Simulation summary

formula & space group & case & functional & remark & work function [eV] \\
\hline
SrNiSi$_2$ & R$\bar{3}$m & (10$\bar{1}$0)-oriented surface, 6.7 Å film & DFT (r2SCAN) & - & 3.58 \\
ScAu$_5$ & P$\bar{6}$2m & (10$\bar{1}$0)-oriented surface, 13.0 Å film & WC & - & 4.76 \\
HfIrAl$_2$ & Cmcm & (010)-oriented surface, 19.1 Å film & DFT (PBEsol) & - & 3.71 \\
MoCoP & Pnma & (100)-oriented surface, 8.6 Å film & DFT (PBEsol) & - & 4.96 \\
Sc$_5$Ag$_4$Al & P4/mmm & (110)-oriented surface, 9.6 Å film & r2SCAN+D3(BJ) & - & 3.74 \\
BSi$_2$As & I$\bar{4}$2d & (110)-oriented surface, 7.2 Å film & hybrid DFT (HSE06) & doubtful & 4.71 \\
Ti$_2$Au & I4/mmm & (001)-oriented surface, 5.6 Å film & vdW-DF-cx & - & 4.16 \\
GaGe2Bi & I-42d & (110) surface, 8.5 Å film & r2SCAN+SOC & - & 4.33 \\